Formula  System  Functional  Remark  Hf 4f7/2 core-level shift with respect to the substrate line [eV]  Initial-state Hf 4f7/2 chemical shift referenced to the substrate signal [eV]  Core-hole screening contribution to the Hf 4f7/2 BE shift relative to the substrate signal [eV]
amorphous HfO$_{2}$ with 6.7 F atoms/nm²  surface Hf atom (bonded to 5 O and F, and to O of the adsorbate; 3.3 Å below the adsorbate-free surface's top heavy atom) beside intact adsorbed hexafluoroacetylacetone (enol), adsorption density 0.84 nm⁻²  r²SCAN ΔSCF on r²SCAN+rVV10 geometries  its lab check passed, but had no case like this; one small patch, and a learned potential made the glass; the surface is metastable, as it has a lower form; a bond of the surface opens; less sure for a transition metal in a compound  0.52  0.38  0.14